crystal & symmetry & case & lab value & functional & remark & mean electron effective mass [electron masses] \\
\hline
ordered Na$_{0.5}$Li$_{0.5}$BiSe$_{2}$ & #99 & - & - & mBJ & - & 0.13 \\
ordered CdS$_{0.8}$Se$_{0.2}$ & #160 & at 4 GPa & - & mBJ & - & 0.23 \\
Li$_{6}$CdO$_{4}$ & #137 & - & - & PBE & - & 0.53 \\
TiSiO$_{4}$ (titanium orthosilicate) & #187 & +3% uniaxial strain along [1-100], other dimensions held & - & LDA & doubtful & 6.77 \\
RbNa$_{5}$S$_{6}$ & #38 & +3% biaxial strain in the (010) plane, other dimensions held & - & LDA & - & 0.37 \\
rock-salt potassium bromide & - & - & electron mass 0.7 m_e (polaron mass, cyclotron resonance) & PBEsol+D3(BJ) & - & 0.37 \\
hexagonal caesium cadmium bromide & - & +1% uniaxial strain along [0001] & - & r²SCAN & - & 0.33 \\
kochkarite (PbBi$_{4}$Te$_{7}$) & - & +1.5% biaxial strain in the (0001) plane, other dimensions held & PbBi4Te7 (P-3m1): electron mass 0.29 m_e (298 K, effective carrier mass, strongly degenerate n-type, plasma-edge reflectivity) & PBE+D3(BJ) & doubtful: the gap is so narrow that the bands may be inverted & 0.11 \\
ordered Hg$_{0.5}$Zn$_{0.5}$Ga$_{2}$S$_{4}$ & #5 & at 1.5 GPa & - & r²SCAN & - & 0.22 \\
SnSi5Ge6 & Pm & - & - & PBE & doubtful: the gap is so narrow that the bands may be inverted & 0.14 \\
Cd2ZnF6 & P-3m1 & - & - & rSCAN & - & 0.40 \\
Ti2SiO6 & C2 & -1% uniaxial strain along [001] & - & PBEsol & doubtful & 1.76 \\
ordered K$_{0.5}$Li$_{0.5}$HS & #115 & at 12 GPa & - & r²SCAN & - & 0.29 \\
CdSnSi$_{2}$O$_{7}$ & #5 & - & - & PBEsol & - & 0.35 \\
ordered Mg$_{0.4}$Cd$_{0.2}$Hg$_{0.4}$Te & #119 & -3% biaxial strain in the (110) plane & - & PBE & - & 0.07 \\
sarcopside-type Ni$_{3}$P$_{2}$O$_{8}$ & - & +1% uniaxial strain along [010] & - & PBEsol & doubtful & 3.30 \\